titanium(III) nitride [Fm-3m], Bi diffusion via vacancies, on N's site, paired with a vacancy of N
functional: r2SCAN
Bader atomic charge of bismuth in the transition-state configuration: -0.84 e
Bi magnetic moment at the saddle point: 0 Bohr magnetons
saddle-point relaxation volume: 31.0 Å3
minimum Bi-Ti distance at the transition state: 2.41 Å
minimum Bi-N distance at the transition state: 2.65 Å

tantalum heminitride [P-31m], Bi$_{N}$ defect, the lowest of the inequivalent sites
functional: r2SCAN
Bi Bader charge: -1.01 e
magnetic moment on the Bi atom: 0 Bohr magnetons
relaxation volume: 28.2 Å3
d$_{min}$(Bi-Ta): 2.55 Å
d$_{min}$(Bi-N): 2.98 Å

(101) surface of α-cristobalite SiO$_{2}$ with a single-silanol density of 4.9 nm⁻², Bi atom (in C6H18BiClSbSi2; bonded to Cl and Sb, and to O of the surface) of the adsorbed product of the step O-BiCl2* + Sb(SiMe3)3 → O-BiCl(Sb(SiMe3)2)* + SiMe3Cl (earlier: BiCl3 binds at O-H and loses Cl as HCl), coverage 0.61 per nm²
functional: r2SCAN on r2SCAN+rVV10 geometries
remark: the product may have lower forms; less sure, as electrons probably drifted into a level that the hole pulls down
Bader charge of Bi with the core hole (hole charge included): 1.48 e
adsorbate Bader electron gain in the core-hole state (overstates charge transfer): 0.22